cubic In2O3, Bi(In) defect, charge +1, spin 1/2, on the In site with 6 O at a mean 2.19 Å, about C2 symmetry, nucleus: In with 6 O at 2.15 to 2.20 Å, 3.89 Å from the atom with the most spin, mean of 2 alike; PBEsol on HSE06 geometries (remark: the isotropic part lacks core polarization); isotropic hyperfine coupling constant a_iso for ¹¹⁵In: 42.0 MHz; axial component of the ¹¹⁵In hyperfine tensor, (A∥ − a_iso)/2: 1.20 MHz